Computed values

Calculations on HfZrTi2Se8 (C2/m) with rVV10 yield a ΔHf of -1.17 eV atom⁻¹.

Calculations on Ga4AlAs4Sb (R3m) with r2SCAN yield a ΔHf of -0.42 eV atom⁻¹.